Compound  System  Functional  Remark  Mode-averaged phonon-defect scattering rate at ν = 2 THz [ns⁻¹]  Mode-averaged phonon-defect scattering rate at ν = 3 THz [ns⁻¹]  Mode-averaged phonon-defect scattering rate at ν = 4 THz [ns⁻¹]  Mode-averaged phonon-defect scattering rate at ν = 6 THz [ns⁻¹]  Mode-averaged phonon-defect scattering rate at ν = 8 THz [ns⁻¹]  Mode-averaged phonon-defect scattering rate at ν = 12 THz [ns⁻¹]
4H-SiC  Sb-on-Si substitution, 4H, hexagonal silicon site, +1 charge state, defect density 1e20 cm⁻³, electron-phonon scattering neglected  PBEsol (partly with r2SCAN force constants) + T-matrix and Boltzmann transport  the same calculation in r2SCAN missed its lab check on dopants that give free carriers; the defect's scattering is probably a little low; from a small supercell, whose images affect the defect strongly  1.4  13  160  160  71  60